| compound | space group | functional | result | lab value |
|---|---|---|---|---|
| Ba2Ni3CuSi2 | P3m1 | r2SCAN | ħω_p (intraband, unscreened) 4.77 eV; unscreened plasma energy (minimum over polarisation directions) 1.27 eV; energy of the lowest plasmon mode 11.22 eV; −Re(ε)/Im(ε) at a wavelength of 633 nm 0.18; solar absorptance of an opaque sample 44 %; fraction of daylight transmitted by a 10-nm-thick film 40 % | - |
| Y3ZnC | #62 | r2SCAN | ħω_p (intraband, unscreened) 1.87 eV; unscreened plasma energy (minimum over polarisation directions) 1.38 eV; energy of the lowest plasmon mode 13.31 eV; solar absorptance of an opaque sample 53 %; fraction of daylight transmitted by a 10-nm-thick film 30 %; spectral extent of optical hyperbolicity 0.00 eV | - |
| La3ScO6 | R-3 | r2SCAN | shear modulus μ 45.1 GPa; Young's modulus of elasticity 121 GPa; Poisson's ratio σ 0.34; D_calc 5.61 g/cm³; B 128 GPa; AU 0.44 | - |
| TaVPd | #129 | r2SCAN | shortest V–V distance 2.62 Å; distance between the nearest tantalum and palladium atoms 2.68 Å | - |
| MgCdSe2 | Pmc21 | r²SCAN+rVV10 | average partial charge on magnesium by Bader partitioning 1.65 e; average partial charge on cadmium by Bader partitioning 0.82 e; average partial charge on selenium by Bader partitioning -1.24 e | - |
| SrZnIn4 | #63 | r2SCAN | 4d-projected local density of states at the Fermi level per eV per strontium atom 0.31; 3d-projected local density of states at the Fermi level per eV per zinc atom 0.009; 5s-projected local density of states at the Fermi level per eV per indium atom 0.10; 5p-projected local density of states at the Fermi level per eV per indium atom 0.27 | - |
| K2TlInBr4 | #10 | r²SCAN+rVV10 | heat of formation -1.4 eV/atom | - |
| CsKLi2Se2 | #99 | r²SCAN+rVV10 shifted to the HSE06 gap | direct absorption onset at α = 1 μm⁻¹ 3.32 eV; calculated energy difference ΔE (absorption onset minus band gap) 0.12 eV; direct absorption onset at α = 10 μm⁻¹ 3.90 eV; optical absorption coefficient for vertical transitions at a wavelength of 589 nm 0.00 per μm; photovoltaic efficiency limit of a 0.5 μm film from direct optical transitions 2.0 % | - |
| Ta4BC | P2/m | r2SCAN | absorption cross section per unit volume of a small sphere in water from 400 to 700 nm 11 μm²/μm³; absorption cross section per unit volume of a small sphere in water from 700 to 1350 nm 5.0 μm²/μm³ | - |
| Ta4Nb5Pd2 | #2 | r2SCAN | density of states at the Fermi energy including spin-orbit interaction 0.84 per eV per atom | - |
| CuP3O9 | #9 | r2SCAN | shear modulus μ 51.8 GPa; Young's modulus of elasticity 125 GPa; Poisson's ratio σ 0.20; D_calc 3.26 g/cm³; B 67.6 GPa; AU 0.30 | - |
| Li2CaNb2O7 | #44 | r2SCAN | VB1–VB2 splitting 0.03 eV | - |
| CoF3 | #127 | r²SCAN+U | Néel temperature 578 K; mean-field critical temperature 826 K; Curie–Weiss temperature -909 K; bandwidth of spin-wave excitations 108 meV; speed of the fastest magnons 36 km/s | CoF3 (perovskite): Néel temperature = 460 K |
| YRh5As2 | #71 | r2SCAN | average partial charge on yttrium by Bader partitioning 1.83 e; average partial charge on rhodium by Bader partitioning -0.34 e; average partial charge on arsenic by Bader partitioning -0.06 e | - |
| MgAuZn3 | #11 | r2SCAN | average partial charge on magnesium by Bader partitioning 1.60 e; average partial charge on gold by Bader partitioning -1.49 e; average partial charge on zinc by Bader partitioning -0.04 e | - |
| Rb2NaRhF6 | #225 | r2SCAN | n(Rb 4p) per atom summed over filled states 6.0; barycentre of the filled part of the Rb 4p band referenced to the valence band edge Ev -9.24 eV; n(Rh 4d) per atom summed over filled states 7.1; barycentre of the filled part of the Rh 4d band referenced to the valence band edge Ev -1.82 eV; n(F 2p) per atom summed over filled states 5.7; barycentre of the filled part of the F 2p band referenced to the valence band edge Ev -3.97 eV | - |